Crystal  Symmetry  Case  Theory  Remark  Result
TiCoAl  I4mm  (100) surface, 5.6 Å film  HISS  -  computed electronic band gap 0.0 eV
Nb₃Si₂  P4/mbm, tetragonal  substitutional Mn impurity at the Nb site (6-fold site), 1 in every 18 substituted  r2SCAN meta-GGA  -  cell length a 6.731 angstrom; c lattice constant 3.486 angstrom; avg. dopant–NN distance (6 neighbors) 2.583 angstrom; volumetric strain based on volume per atom -0.552 %
ScInN2  P4mm  neutral In vacancy (site 1 of 3), 48-atom cell  DFT (PBEsol)  doubtful  net μ_spin per cell 0.407 μB; maximum atom-resolved spin moment 0.059 μB
La₂Ir₂Pt₂P₃(100)  I4̄m2, tetragonal  8.2 Å thick film  HISS  -  density of states N(E) averaged over approximately EF ± 0.2 eV 0.349 states/eV per atom
Mg₃SnSe₄  I4̄2m, tetragonal  -  DD-r2SCANH  -  computed width of the largest electronic gap close to EF 2.142 eV; computed occupied-unoccupied gap 2.142 eV
WMoO₆  Pm, monoclinic  2D sheet, 1L  r2SCAN+rVV10  -  formation energy per atom -2.1 eV per atom
W3MoSe5Te3  P1  -  DFT-LDA  -  computed width of the largest electronic gap close to EF 0.850 eV; computed occupied-unoccupied gap 0.850 eV
ZnCd₅Se₃Te₂S  Pm, monoclinic  -  r2SCAN meta-GGA  -  hole effective mass mh* harmonically averaged over directions 0.248 m₀